With LC-ωPBE-D3(BJ)/SMD//B3LYP-D4, we obtain for the aqueous Ge(OSiH3)3-SiH3 + HO2⁻ reaction (oxidation at the Ge–Si bond, cluster model of SiGe under native oxide) (stepwise oxidation mechanism, 3 additional explicit waters, etchant concentration 1 mol/L) (remark: this method missed its lab check; in ωB97M-V/SMD it lies below a neighboring minimum, so is no barrier from that side) a free energy at 25 °C of the third activated complex (cleavage of the Ge-Si bond) with the separated reactants taken as zero of 7.3 kJ mol⁻¹.

With PBE0-D3(BJ)/SMD//B3LYP-D4, we obtain for aqueous Si-O scission with H2SO4 as the etching species (SiF3-OSi(OH)3 cluster for SiO2) (microsolvated by 3 additional H2O, c(preassociated etchant) = 1 mol/L, associative path) (remark: this method missed its lab check; in ωB97M-V/SMD it lies below a neighboring minimum, so is no barrier from that side) a Gibbs energy ΔG of transition state 3 (hydrogen transfer step) with respect to infinitely separated reactants at 25 °C of 50.1 kJ mol⁻¹.

Calculations on Si–N bond cleavage by aqueous HF2⁻ in the silicon nitride cluster model Si(OH)F2-NHSiH3 (1 M etchant, 3 more waters treated explicitly, associative channel) with DLPNO-CCSD(T)/CBS//B3LYP-D4 plus ωB97M-V/SMD solvation (remark: this method missed its lab check; no saddle was found, so a constrained structure stands in for it; in ωB97M-V/SMD it lies below a neighboring minimum, so is no barrier from that side) yield a free energy at 25 °C of the third activated complex (cleavage of the Si-N bond) with the separated reactants taken as zero of -12.5 kJ mol⁻¹.

With LC-ωPBE-D3(BJ)/SMD//B3LYP-D4, we obtain for aqueous In-As scission with HF as the etching species (InCl2(H2O)-AsH2 cluster for InAs) (extra explicit waters: 3, etchant: 1 M, path: new group binds to the metal first) (remark: this method missed its lab check; the vibrations don't confirm a saddle; includes the metal's uptake of water; the metal may hold too few waters) a free energy at 25 °C of the third activated complex (cleavage of the In-As bond) with the separated reactants taken as zero of 33.9 kJ mol⁻¹.

With LC-ωPBE-D3(BJ)/SMD//B3LYP-D4, we obtain for the Si–N bond-breaking step in wet etching of silicon nitride by aqueous F⁻ (SiH-NH at one corner of a Si4(NH)6 cage cluster, H at the others) (1 M etchant, 3 more waters treated explicitly, associative channel) (remark: this method missed its lab check; in ωB97M-V/SMD it lies below a neighboring minimum, so is no barrier from that side) a free energy at 25 °C of the third activated complex (cleavage of the Si-N bond) with the separated reactants taken as zero of 36.1 kJ mol⁻¹.

Calculations on HF2⁻ attack with Si–N bond breaking at the Si(OH)2-NH site of a Si(OH)2NH(SiH2NH)3 ring cluster representing silicon nitride in aqueous medium (1 M etchant, 3 more waters treated explicitly, associative channel) with PBE0-D3(BJ)/SMD//B3LYP-D4 (remark: this method missed its lab check; in ωB97M-V/SMD it lies below a neighboring minimum, so is no barrier from that side) yield a free energy at 25 °C of the third activated complex (cleavage of the Si-N bond) with the separated reactants taken as zero of 23.5 kJ mol⁻¹.

Calculations on the aqueous-phase reaction of SiH3–OSiH3 (HSQ cluster model) with HF plus H3O⁺ that breaks the Si–O bond (microsolvated by 3 additional H2O, c(preassociated etchant) = 1 mol/L, associative path) with r2SCAN-D4/SMD//B3LYP-D4 (remark: this method missed its lab check; no saddle was found, so a constrained structure stands in for it) yield a free energy at 25 °C of the third activated complex (cleavage of the Si-O bond) with the separated reactants taken as zero of 35.7 kJ mol⁻¹.

Calculations on aq. Br2 oxidation of Ga(OH)2(H2O)-PH2 (Ga-P bond, GaP cluster model) (stepwise oxidation mechanism, 3 additional explicit waters, etchant concentration 1 mol/L) with ωB97M-V/C-PCM//B3LYP-D4 (remark: this method missed its lab check; in ωB97M-V/SMD it lies below a neighboring minimum, so is no barrier from that side; the vibrations don't confirm a saddle; includes the metal's uptake of water; the metal may hold too few waters) yield a Gibbs energy of the third transition state relative to the separated reactants (Ga-Br forms and P-Br breaks, 25 °C) of -164.3 kJ/mol.